Calculated properties

1. ordered Ba<sub>0.5</sub>Sr<sub>0.5</sub>Mg<sub>5</sub> (Pmmm): DFT-r2SCAN bulk modulus 30 GPa
2. intermetallic Ba<sub>3</sub>Ag<sub>2</sub>Zn<sub>4</sub> (C2/m): DFT-r2SCAN mean Bader basin volume (Ba) 29.8 Å³, mean Bader basin volume (Ag) 31.4 Å³, mean Bader basin volume (Zn) 26.6 Å³
3. Li<sub>2</sub>SrMnBr<sub>6</sub> (lithium strontium manganese bromide) (R3): r²SCAN+U+rVV10 magnetisation 0.22 T
4. intermetallic Hf<sub>2</sub>Zn<sub>3</sub>Al (Fmmm): DFT-r2SCAN states at the Fermi level per eV per atom of its element (Hf 5d) 0.88, states at the Fermi level per eV per atom of its element (Zn 3d) 0.017, states at the Fermi level per eV per atom of its element (Al 3p) 0.15